When a Ge substitutional on Ga (GeGa) (14-fold site) in MnCo4Ga3 in #166 (sublattice concentration 1/12) is calculated with PBEsol+DMFT, the largest lasting moment of a d shell in the paramagnet is 3.385 μB and the largest instantaneous moment of a d shell is 3.574 μB.